Simulation summary

Tl2Co(H2P2O7)2·2H2O (P-1, triclinic); r²SCAN+U; bulk over shear modulus 2.08; longitudinal sound speed 3.19 km/s; transverse sound speed 1.72 km/s; mean sound speed 1.92 km/s; Debye temperature 250 K; minimum lattice thermal conductivity 0.71 W/(m K)
LaSiO3F (P-62c); r2SCAN meta-GGA; bulk over shear modulus 2.41; longitudinal sound speed 5.98 km/s; transverse sound speed 3.09 km/s; mean sound speed 3.46 km/s; Debye temperature 437 K; minimum lattice thermal conductivity 1.2 W/(m K)